DFT results

## Ca₂MnAlSe₅ (Cmc2₁, No. 36)
r²SCAN results
rms displacement u_rms of Al along [100] at T = 298 K: 0.100 Å
rms vibrational amplitude of Al in the b direction at 298 K: 0.115 Å
rms displacement of Al along c at 298 K: 0.114 Å
rms displacement u_rms of Se along [100] at T = 298 K: 0.107 Å
rms vibrational amplitude of Se in the b direction at 298 K: 0.126 Å
rms displacement of Se along c at 298 K: 0.113 Å

## MoOF₃ (molybdenum oxide trifluoride) (Cm, No. 8)
r2SCAN+U+rVV10 results
rms displacement u_rms of F along [100] at T = 298 K: 0.116 Å
rms vibrational amplitude of F in the b direction at 298 K: 0.113 Å
rms displacement of F along c at 298 K: 0.120 Å

## GdMoO₄Cl (C2/m, No. 12)
r²SCAN results
rms displacement u_rms of O along [100] at T = 298 K: 0.117 Å
rms vibrational amplitude of O in the b direction at 298 K: 0.137 Å
rms displacement of O along c at 298 K: 0.119 Å
rms displacement u_rms of Cl along [100] at T = 298 K: 0.098 Å
rms vibrational amplitude of Cl in the b direction at 298 K: 0.199 Å
rms displacement of Cl along c at 298 K: 0.102 Å

## hexagonal germanium oxide
r²SCAN results
rms displacement of Ge along c at 298 K: 0.077 Å
u_rms of Ge perpendicular to c at 298 K: 0.082 Å
rms displacement of O along c at 298 K: 0.102 Å
u_rms of O perpendicular to c at 298 K: 0.109 Å